With RPBE, we obtain for the (0001) surface plane of RhZnO3 [R-3, no. 148] an adsorption energy of O by RPBE of 3.72 eV.